With r2SCAN with HSE06's shift, we obtain for amorphous Ti45Ge32Nb23 oxide (remark: a learned potential made the glass) a calculated Tauc bandgap Eg of 4.221 eV and a n (λ = 633 nm) of 2.116. With r2SCAN with HSE06's shift, we obtain for a-Ge35Te65 (remark: a learned potential made the glass; this method failed a lab check: Tauc gap, between like materials) a calculated Tauc bandgap Eg of 0.382 eV. Calculations on amorphous Sn47In32Al21 oxide with r2SCAN with HSE06's shift (remark: a learned potential made the glass) yield a calculated Tauc bandgap Eg of 2.540 eV and a n (λ = 633 nm) of 2.001. Calculations on amorphous Si74Y26 oxynitride with 58% N with r2SCAN with HSE06's shift (remark: a learned potential made the glass) yield a calculated Tauc bandgap Eg of 4.502 eV and a n (λ = 633 nm) of 1.946. With r2SCAN with HSE06's shift, we obtain for amorphous As24Ga5Se71 (remark: a learned potential made the glass; this method failed a lab check: Tauc gap, between like materials) a calculated Tauc bandgap Eg of 1.508 eV. Calculations on a-Sb5Se87Te8 with r2SCAN with HSE06's shift (remark: a learned potential made the glass; this method failed a lab check: Tauc gap, between like materials) yield a calculated Tauc bandgap Eg of 0.997 eV. Calculations on amorphous 84Nb2O5–16La2O3 (mol%) with r2SCAN with HSE06's shift (remark: a learned potential made the glass) yield a calculated Tauc bandgap Eg of 4.248 eV. With r2SCAN with HSE06's shift, we obtain for amorphous Si13Te87 (remark: a learned potential made the glass; this method failed a lab check: Tauc gap, between like materials) a calculated Tauc bandgap Eg of 0.679 eV.